DFT results

r²SCAN+rVV10 predicts that trigonal CdThI6 (space group P-31m) has a formation energy per atom of -1.10 eV per atom.
r²SCAN+rVV10 predicts that monoclinic C8H10N4O2 (space group P2_1/c) has a formation energy per atom of -0.14 eV per atom.
r²SCAN+U predicts that monoclinic NiPd2F8 (space group C2/m) has a formation energy per atom of -1.64 eV per atom.
DFT-r2SCAN gives monoclinic CrAu2 (space group C2/m) a formation energy per atom of -0.10 eV per atom.